Si-N bond breaking in silicon nitride (modeled by the cluster Si(NH2)2F-NHSiH3) by an aqueous etchant of HF plus HCl, 3 extra explicit H2O, [preassociated etchant] = 1 M, associative mechanism by LC-ωPBE-D3(BJ)/SMD//B3LYP-D4 (remark: this method missed its lab check) => Gibbs free energy of the reactant complex relative to the separated reactants at 25 °C -16.3 kJ/mol, free energy of TS1 (Si–F formation with H transfer) relative to the isolated reactants at 25 °C -10.9 kJ/mol, free-energy difference at 25 °C (first intermediate, an adduct, minus separated reactants) -61.9 kJ/mol, ΔG of TS2 vs. separated reactants (H transfer, 25 °C) -48.9 kJ/mol, ΔG of the second intermediate vs. separated reactants (adduct, 25 °C) -69.4 kJ/mol, Gibbs free energy of TS3 (Si-O bond formation) relative to the separated reactants at 25 °C -53.6 kJ/mol
aqueous-phase Si–H scission by OH⁻ in the SiH(SiH3)2-H cluster model of Si, associative attack at 1 molar etchant, with 4 more water molecules included explicitly by ωB97M-V/SMD//B3LYP-D4 (remark: this method missed its lab check) => Gibbs free energy of the reactant complex relative to the separated reactants at 25 °C 29.5 kJ/mol, G_rel of the 1st TS (forming Si–O bond, 25 °C, zero at separated reactants) 45.1 kJ/mol, free-energy difference at 25 °C (first intermediate, an adduct, minus separated reactants) 37.6 kJ/mol, relative free energy of TS2 at 25 °C (Si-H cleavage, separated reactants taken as zero) 69.2 kJ/mol, Gibbs energy of the 2nd intermediate with respect to the infinitely separated reactants at 25 °C (bond ruptured, new group attached to the centre) 59.6 kJ/mol, free energy of the product complex with respect to the isolated reactants at 25 °C -56.3 kJ/mol